First-principles data

crystal; space group; case; method; remark; result
Si2ON2; Cmc21; In on Si's site; DFT-HSE06; -; "distance from the In atom to its nearest neighbour, N (charge -3) 2.12 Å; displacement of the In atom from the lattice site (charge -3) 0.69 Å"
N5 Ta3; Cmcm; In replacing Ta (InTa), site 8f (6 × N, mean bond length 2.09 Å); DFT-r2SCAN; this charge state isn't settled; "distance from the In atom to its nearest neighbour, N (charge +4) 2.05 Å; displacement of the In atom from the lattice site (charge +4) 0.20 Å; distance from the In atom to its nearest neighbour, N (charge -2) 2.05 Å; displacement of the In atom from the lattice site (charge -2) 0.09 Å"